Computed values

DFT (r2SCAN) gives BaGe2O5 (space group P-1) (remark: doubtful: two programs disagree under PBEsol) a directionally averaged hole effective mass (harmonic mean) of 2.571 m_e.
MS-B86bl gives trigonal BaGe$_{2}$Te$_{3}$ (space group P-3m1, #164) a directionally averaged hole effective mass (harmonic mean) of 0.292 m_e.